DFT results

r²SCAN run on a-InGaZnO4 obtained at a quenching rate of 3 K ps⁻¹, In atom (neighbours O at 2.11, 2.14, 2.16, 2.23, 2.24 and 2.42 Å; nearest metal In at 3.13 Å; 4.88 Å from the defect) at an O vacancy (charge +1; the missing O was bonded to 2 In and 1 Ga; nearest metals In at 2.0 Å, Ga at 2.0 Å, In at 2.1 Å, Ga at 3.3 Å and Zn at 3.5 Å) (remark: not checked against measurements; a learned potential made the glass; it may ionize in a larger cell; this method's Ga and In couplings were 30 to 70% too small in two measured radicals; the isotropic part lacks core polarization; this form is never the stable one in HSE06) finished: isotropic ¹¹⁵In hyperfine coupling = 74.0 MHz, principal ¹¹⁵In hyperfine value (smallest in size) = 73.6 MHz, principal ¹¹⁵In hyperfine value (middle in size) = 73.7 MHz, principal ¹¹⁵In hyperfine value (largest in size) = 74.8 MHz